Calculated properties

## PtPd₅La₆ in #71
DFT (r2SCAN) results
ω_p: 4.86 eV
RMS Fermi velocity: 5.41 ×10⁵ m/s
figure of merit ρ_0λ: 11.9 ×10⁻¹⁶ Ω m²
minimum plasma frequency: 4.73 eV
maximum plasma frequency: 4.97 eV
ρλ product along the best axis: 11.3 ×10⁻¹⁶ Ω m²

## KLiCeO3 in P21/m
DFT (r2SCAN) results
d_NN(Li–O): 1.89 Å
d_NN(Ce–O): 2.14 Å
d_NN(K–O): 2.78 Å

## La4N2Te2S in C2/m
r2SCAN+rVV10 shifted to the HSE06 gap results
long-wavelength refractive index: 2.74
ion-clamped dielectric constant: 7.52
589 nm refractive index: 2.91
long-wavelength Δn: 0.096
589 nm birefringence: 0.576
direct absorption onset at α = 1 μm⁻¹: 1.62 eV

## V3W2O12 in Pbcn
r2SCAN+U results
W-projected spin moment magnitude from a calculation with spin-orbit coupling: 0.34 μB
net spin magnetic moment including spin–orbit interaction: 2.96 μB per formula unit